According to r²SCAN, Ca on Zr's site next to Sr on Zr's site in monoclinic ZrO2 (space group P21/c) (remark: the host may rearrange around Ca_Zr–Sr_Zr(+1); a lower state of Ca_Zr–Sr_Zr(+1) may be missing; the host may rearrange around Ca_Zr–Sr_Zr(0)) has an ε(0/+1) − E_v of 0.16 eV. According to r²SCAN with HSE06 band edges, N on O's site in CdZnO2 (space group Pna21) (site 4a at 0.1 0.14 0.41) has an ε(-1/0) − E_v of 1.40 eV and an E_c − ε(-1/0) of 0.20 eV. According to HSE06, Al at the Zn position in α-V2Zn2O7 (remark: further charges may be stable) has an ε(0/+1) − E_v of 3.06 eV and an E_c − ε(0/+1) of 0.98 eV. According to HSE06, the Ba–Zr complex (Ba_Hf–Zr_Hf) in monoclinic HfO2 (space group P21/c) (remark: the host may rearrange around Ba_Hf–Zr_Hf(+1); a lower state of Ba_Hf–Zr_Hf(+1) may be missing; the host may rearrange around Ba_Hf–Zr_Hf(0)) has an ε(0/+1) − E_v of 0.65 eV and an E_c − ε(0/+1) of 5.03 eV.